Formula	Symmetry	Theory	Result
YScCSe	P6₃mc, hexagonal	DFT-HSE06	theoretical direct band gap 1.215 eV
Li2CuTaSe2S2	Fmm2	r2SCAN0	theoretical direct band gap 3.507 eV
TiZr₂S₅Se	Cm, monoclinic	HSE06+D3	theoretical direct band gap 1.448 eV; hole effective mass mh* harmonically averaged over directions 0.327 m₀
PtS2O8	C2/m	DFT-HSE06	theoretical direct band gap 3.719 eV